DFT results

* HfH(cyclo[CCHCHCHCH])Cp(NH) adsorbed on Hf/N-terminated HfN(100): optB88-vdW//rev-vdW-DF2 (remark: the same calculation in rev-vdW-DF2 missed its lab check) E$_f$ (vs. Hf(s), CH$_4$(g), NH$_3$(g), H$_2$(g)) 5.46 eV
* TaF on Al$_3$Ta(110) with Al termination and an F precoverage of 8.6 per nm², supercell area of 1.4 nm²: optB88-vdW//rev-vdW-DF2 (remark: the same calculation in rev-vdW-DF2 missed its lab check on clean surfaces; the surface itself rearranges; the layer rearranges into a higher form than its reference, and a lower one may exist) formation energy with Ta(s), HF(g) and H$_2$(g) as reference states 0.03 eV, ΔΔE_ads vs. clean surface (positive = weaker binding) 0.30 eV
* N-on-O substitutional defect near the amorphous Al$_2$O$_3$/amorphous InGaZn$_4$O$_7$ heterointerface, 2.2 Å into the amorphous InGaZn4O7 from interface 1, at a site bonded to 4 Zn, Fermi level at the VBM of amorphous InGaZn4O7, against N2 molecules and O2 molecules: HISS (remark: one site in one model; not checked against measurements) ΔH$_f$ (q = +1) 3.68 eV, ΔH$_f$ (q = 0) 4.81 eV, ΔH$_f$ (q = -1) 7.14 eV
* CH$_3$N(CH)CH$_2$/NiAl(100) (Al-terminated): rev-vdW-DF2 (remark: this method missed its lab check) formation energy referenced to gas-phase CH$_4$, NH$_3$ and H$_2$ 1.59 eV
* interstitial O near the interface of amorphous Al2O3 on amorphous InGaZnO4, 4.1 Å into the amorphous InGaZnO4 from interface 2, bonded to 1 Ga + 1 O + 1 Zn at charge 0, bonded to 1 Al + 2 In + 1 Zn at charge -2, Fermi level at the VBM of amorphous InGaZnO4, against O2 molecules: HSE06 (remark: one site in one model; not checked against measurements) ΔH$_f$ (q = 0) 1.13 eV
* N on O's site near the interface of amorphous Al2O3 on amorphous InGa3Zn2O8, 0.2 Å into the amorphous InGa3Zn2O8 from interface 1, at a site bonded to 1 Al + 1 Ga + 1 Zn, Fermi level at the VBM of amorphous InGa3Zn2O8, against N2 molecules and O2 molecules: HSE06 (remark: one site in one model; not converged with the cell's size; not checked against measurements) ΔH$_f$ (q = +1) 2.51 eV
* SiH2Cl adsorbed on Si-terminated NiSi2(111) precovered with 15.6 Ni per nm², 1.15 nm² cell: rev-vdW-DF2 (remark: this method missed its lab check on clean surfaces) formation energy referenced to gas-phase SiH$_4$, HCl and H$_2$ -2.61 eV, ΔΔE_ads vs. clean surface (positive = weaker binding) -1.10 eV
* NH$_2$ adsorbed on CH$_2$CHCHCH$_2$-precovered Mo(110) with 1.8 CH$_2$CHCHCH$_2$ per nm², supercell area of 1.12 nm²: optB88-vdW//rev-vdW-DF2 (remark: the same calculation in rev-vdW-DF2 missed its lab check on clean surfaces; the layer has a lower arrangement that the search missed) formation energy ΔE$_f$ with respect to gaseous NH$_3$ and H$_2$ -1.28 eV, ΔΔE_ads vs. clean surface (positive = weaker binding) -0.01 eV
* cyclo[C(CH$_2$CH$_3$)(SiCl$_2$)CHCHCHCH]* on Co/Si-terminated CoSi$_2$(110): rev-vdW-DF2 (remark: this method missed its lab check) formation energy relative to CH$_4$(g), SiH$_4$(g), HCl(g) and H$_2$(g) 3.57 eV
* CF2C(O)O adsorbed on Ir(111) precovered with 7.8 F per nm², 1.03 nm² cell: r2SCAN+rVV10//rev-vdW-DF2 (remark: the same calculation in rev-vdW-DF2 missed its lab check on clean surfaces) formation energy relative to H$_2$O(g), CH$_4$(g), HF(g) and H$_2$(g) 4.17 eV, ΔΔE_ads vs. clean surface (positive = weaker binding) 0.16 eV
* HCO(ads) on PhEt/Ru(10$\bar{1}$5) (PhEt coverage 1.8 nm⁻²), 1.69 nm² cell, PhEt: ethylbenzene: optB88-vdW//rev-vdW-DF2 (remark: the same calculation in rev-vdW-DF2 missed its lab check on clean surfaces) formation energy referenced to gas-phase CH$_4$, H$_2$O and H$_2$ 0.76 eV
* CH$_3$CH(CH$_3$)NCCH$_3$ on a NiSi(010) surface terminated by both Ni and Si atoms (indexed with b < a < c): optB88-vdW//rev-vdW-DF2 (remark: the same calculation in rev-vdW-DF2 missed its lab check) formation energy referenced to gas-phase CH$_4$, NH$_3$ and H$_2$ 2.65 eV
* interstitial H near the interface of SiO$_2$ with GaN of either polarity, 1.2 Å into the GaN from interface 1, the Ga face, (0001), of GaN against SiO2, bonded to 1 N at charge +1, bonded to 1 Ga at charge -1, Fermi level at the VBM of GaN, against H2 molecules: HISS (remark: one site in one model; not checked against measurements) ΔH$_f$ (q = +1) -1.68 eV
* interstitial O$_2$ molecule in a-InGaZnO of composition In:Ga:Zn = 2:1:3, for E$_F$ at the CB minimum and a reservoir of O$_2$ gas, at the edge of a void where it settles at charge 0 as triplet O$_2$, one O having zero metal coordination and its partner attached to Zn at 2.39 Å: r²SCAN (remark: a learned potential made the glass; not checked against measurements, and a related check on crystals missed; without dispersion; one site in one model; includes a lasting rearrangement of the glass) charged-state formation energy (q = 0) 0.92 eV, charged-state formation energy (q = -1) 0.49 eV
* a Ga vacancy near the interface of pseudomorphic Al0.5Ga0.5N on GaN(0001), 1.0 Å into the GaN from interface 1, the Ga face, (0001), of GaN against Al0.5Ga0.5N, at a site bonded to 4 N, Fermi level at the VBM of GaN, against α-Ga: HSE06 (remark: one site in one model; the defect moves or rebonds away from this site; a hybrid's energy for a metal is a doubtful reference; not checked against measurements) ΔH$_f$ (q = +2) 6.29 eV
* vacant O site near the boundary between non-crystalline La$_2$O$_3$ and non-crystalline SiO$_2$, 6.1 Å into a-La$_2$O$_3$ from interface 1, 4 La neighbors, E$_F$ = E$_{VBM}$(a-La$_2$O$_3$), O$_2$ molecule reference: HISS (remark: one site in one model; includes a wider rearrangement of the stack; not checked against measurements) ΔH$_f$ (q = 0) 6.27 eV, ΔH$_f$ (q = -1) 10.73 eV
* adsorbed CHCHC(CC)CC on Al/Ru-terminated RuAl(110): rev-vdW-DF2 (remark: this method missed its lab check) formation energy ΔE$_f$ with respect to gaseous CH$_4$ and H$_2$ 9.48 eV
* CH$_3$C/Ni$_2$Al$_3$(10$\bar{1}$1) (Al-terminated): rev-vdW-DF2 (remark: this method missed its lab check) formation energy ΔE$_f$ with respect to gaseous CH$_4$ and H$_2$ 0.95 eV
* V_Si near the interface of SiO$_2$ on strain-relaxed Si$_{0.25}$Ge$_{0.75}$(001), 0.2 Å into the amorphous SiO2 from interface 1, at a site bonded to 2 O + 2 Si, Fermi level at the VBM of Si0.25Ge0.75, against Si: HSE06 (remark: one site in one model; the defect moves or rebonds away from this site; includes a wider rearrangement of the stack; not converged with the cell's size; not checked against measurements) ΔH$_f$ (q = -2) 3.30 eV
* O vacancy near the interface of SiO$_2$ on strain-relaxed Si$_{0.5}$Ge$_{0.5}$(001), interface 1, 3.1 Å into a-SiO$_2$, site CN = 2 (Si), ε$_F$ at VBM of Si$_{0.5}$Ge$_{0.5}$, μ set by the O$_2$ molecule: r²SCAN (remark: one site in one model; not checked against measurements) ΔH$_f$ (q = +1) 8.52 eV, ΔH$_f$ (q = 0) 5.74 eV
* Ge on Si's site near the interface of HfO2/SiO2 on Si(001), 0.2 Å into the amorphous HfO2 from interface 2, the first interface of SiO2 with HfO2, at a site bonded to 4 O, Fermi level at the VBM of Si, against Ge and Si: HISS (remark: one site in one model; not checked against measurements) ΔH$_f$ (q = 0) 4.00 eV
* SiH3SiH2SiH2 adsorbed on Ru/Si-terminated CsCl-type RuSi(110) precovered with 3.1 PF3 per nm², supercell area of 0.97 nm²: optB88-vdW//rev-vdW-DF2 (remark: the same calculation in rev-vdW-DF2 missed its lab check on clean surfaces; an adsorbate has partly split) formation energy ΔE$_f$ with respect to gaseous SiH$_4$ and H$_2$ -1.77 eV, ΔΔE_ads vs. clean surface (positive = weaker binding) 1.16 eV
* extra O atom at an interstitial site near the amorphous HfO$_2$/amorphous In$_2$O$_3$ interface, 2.4 Å into the amorphous HfO2 from interface 1, bonded to 1 Hf + 2 O at charge +2, bonded to 2 Hf + 2 In at charge -2, Fermi level at the VBM of amorphous In2O3, against O2 molecules: HISS (remark: one site in one model; its depth differs with its charge; not checked against measurements) ΔH$_f$ (q = +2) -1.71 eV
* near-interface B interstitial in Si$_4$O$_5$N$_2$/Si(001), 0.5 Å into the amorphous Si4O5N2 from interface 2, bonded to 1 O + 2 Si at charge +1, bonded to 1 N + 1 O + 1 Si at charge -1, Fermi level at the VBM of Si, against α-rhombohedral B: HSE06 (remark: one site in one model; its depth differs with its charge; not checked against measurements) ΔH$_f$ (q = +1) 1.33 eV
* extra H atom at an interstitial site near the amorphous HfO$_2$/amorphous SiO$_2$ interface, amorphous HfO$_2$ layer, 0.8 Å away from interface 1, bonded to 1 oxygen when the charge is +1 and to 2 hafnium when it is -1, Fermi level at the top of the valence band of amorphous HfO$_2$, with respect to H$_2$ molecules: HSE06 (remark: one site in one model; the H stays a proton, with its electrons on the stack's own atoms; not checked against measurements) ΔH$_f$ (q = 0) 1.89 eV
* H_i near the Al$_2$O$_3$/4H-SiC(0001) interface, 3.8 Å into the amorphous Al2O3 from interface 2, the C face, (000-1), of 4H-SiC against Al2O3, bonded to 2 O at charge +1, bonded to 1 O at charge -1, Fermi level at the VBM of 4H-SiC, against H2 molecules: HSE06 (remark: one site in one model; includes a wider rearrangement of the stack; not checked against measurements) ΔH$_f$ (q = +1) -1.50 eV
* adsorbed CH$_3$CH$_2$CH$_2$C on the Mo–Si-terminated t-MoSi$_2$(110) surface (t = tetragonal): r2SCAN+rVV10//rev-vdW-DF2 (remark: the same calculation in rev-vdW-DF2 missed its lab check) formation energy ΔE$_f$ with respect to gaseous CH$_4$ and H$_2$ 2.09 eV
* Fe on In's site near the interface of amorphous HfO2 on amorphous In3GaZn2O8, 0.7 Å into the amorphous In3GaZn2O8 from interface 2, at a site bonded to 6 O, Fermi level at the VBM of amorphous In3GaZn2O8, against bcc Fe and tetragonal In: r²SCAN (remark: one site in one model; includes a wider rearrangement of the stack; not converged with the cell's size; not checked against measurements) ΔH$_f$ (q = +2) 0.07 eV
* adsorbed SiOC(CF$_3$)(CHC(CF$_3$)(O)) on Rh(100): r2SCAN+rVV10//rev-vdW-DF2 (remark: the same calculation in rev-vdW-DF2 missed its lab check) formation energy relative to H$_2$O(g), CH$_4$(g), SiH$_4$(g), HF(g) and H$_2$(g) 6.11 eV
* self-trapped holes (a peroxide at charge +2) in amorphous In-Ga oxide (In:Ga = 1:5), on atoms within a few Å of an O site at the VBM, initially bonded to Ga (1.85 Å), Ga (1.90 Å) and In (2.23 Å), E$_F$ at the CBM, relative to the defect-free film: DD-PBE0 (remark: a learned potential made the glass; not checked against measurements, and a related check on crystals missed; one site in one model) charged-state formation energy (q = +2) 5.58 eV
* interstitial O near the interface of amorphous Al2O3 on amorphous In3GaZn2O8, 2.3 Å into the amorphous Al2O3 from interface 1, bonded to 2 O at charge +2, bonded to 1 Al + 1 In + 1 Zn at charge -2, Fermi level at the VBM of amorphous In3GaZn2O8, against O2 molecules: r²SCAN (remark: one site in one model; its depth differs with its charge; not checked against measurements) ΔH$_f$ (q = +1) 1.20 eV, ΔH$_f$ (q = -1) 2.15 eV, ΔH$_f$ (q = -2) 3.16 eV
* B on Si's site near the interface of SiO2 on Si(001) (model 3), 1.5 Å into the amorphous SiO2 from interface 2, at a site bonded to 4 O, Fermi level at the VBM of Si, against α-rhombohedral B and Si: HISS (remark: one site in one model; not checked against measurements) ΔH$_f$ (q = -1) 3.34 eV